Calculated properties

PET-OMAD-S (machine-learned potential) gives GeSiN2O (space group Cm) an average volume per atom of 13 A^3/atom. PBE gives hexagonal Mn3Sn (space group P63/mmc) (ferromagnetic order) an average volume per atom of 14 A^3/atom. PBE predicts that orthorhombic HfZr5Ti4Si6 (space group Amm2) ((001)-plane biaxial strain: +1%) has a lattice constant a of 5.375 Å, a cell parameter along the b axis of 13.61 Å, a c lattice constant of 7.760 Å, a ρ_calc of 5.819 g/cm3, an average nearest-neighbor distance ⟨dNN⟩ of 2.707 Å and a min. Si–1NN distance of 2.709 Å. r2SCAN gives monoclinic ZrVMo2 (space group P2/m) a calculated bandgap energy of 0.0 eV. PET-OMat-S (machine-learned potential) gives TaMnGe4 (space group C2/m) (+2.4% uniaxial strain along [010]) a ΔE vs. the undeformed cell of 2.608 meV atom⁻¹ and a σ (uniaxial, tension positive) of 2.493 GPa. r2SCAN+rVV10 gives OsGe (space group P213) (-0.8% biaxial strain in the (111) plane) a calculated smallest valence-to-conduction band gap at the same k-point of 0.512 eV. GFN1-xTB (tight binding) predicts that rhombohedral Al2PAs (space group R3m) has a bulk modulus B of 69 GPa. PBE+rVV10L predicts that rhombohedral Ti2CSi (space group R-3m) (external pressure of 2 GPa) has a near-Fermi-level density of states (DOS, window half-width ≈ 0.2 eV) of 0.455 states/eV per atom.